Calculated properties

orthorhombic SnPb3Se2Te2 (space group Cmmm) / DFT (PBEsol) / theoretical bandgap energy: 0.00 eV
cubic Cs3ScF6 (space group Fm-3m) / HSE06 hybrid DFT / theoretical bandgap energy: 8.25 eV
orthorhombic VMoNi4 (space group Pmmn) / PBEsol+DMFT / theoretical bandgap energy: 0.00 eV
orthorhombic CaSn2Te3 (space group Immm) / DFT-LDA / Debye temperature ΘD from the average sound velocity: 229.3 K
Sc3BiO (space group Pm-3m), on the lattice of Sc3InO / LAK / density of electronic states g(E) within roughly 0.2 eV on either side of the Fermi level: 1.099 states/eV per atom
Ruddlesden–Popper Sr3V2O7, 3 GPa / r2SCAN meta-GGA / cell length a: 3.826 angstrom / unit-cell parameter c: 20.03 angstrom / volumetric mass density: 5.399 g/cc / mean NN distance: 2.076 angstrom / min. Sr–1NN distance: 2.468 angstrom / maximum distance from Sr to its first-shell neighbors: 2.711 angstrom [measured: Sr3V2O7 (tetragonal, I4/mmm) at ambient pressure: a = 3.839, c = 20.25 Å (polycrystal, powder X-ray diffraction)]
chalcopyrite CdSiAs2, uniaxial strain ε = +2% along [001] / HSE06 hybrid DFT / theoretical bandgap energy: 1.48 eV [measured: unstrained CdSiAs2 (I-42d): band gap 1.52 eV]
hexagonal Al3Y3AgCuHg (space group P-6) / PET-MAD-S 1.6 (machine-learned potential) / E_form: -0.52 eV/atom